Calculated properties

SiCl4 adsorbed on Ni/Si-terminated NiSi(111) precovered with 1.3 iPr-amd per nm², 1.54 nm² cell, iPr-amd: N,N'-diisopropylacetamidinate
functional: RPBE//rev-vdW-DF2
remark: the same calculation in rev-vdW-DF2 missed its lab check on clean surfaces; the clean surface's cell may differ in width
coverage-induced change in adsorption energy from the clean surface (positive if weaker): -0.08 eV

Al(C$_{2}$H$_{5}$)$_{3}$ on NiAl(110), Al/Ni-terminated, precovered with EtCp at 3.0 nm⁻², surface cell area 1.64 nm²
functional: r²SCAN+rVV10//rev-vdW-DF2
remark: the same calculation in rev-vdW-DF2 missed its lab check on clean surfaces; it may split as it lands; the clean surface's cell may differ in width; it binds differently on the clean surface
coverage-induced change in adsorption energy from the clean surface (positive if weaker): 0.25 eV